DFT results

- ordered Ge0.5Sn0.5S2, two-dimensional structure: PBEsol electron affinity 5.53 eV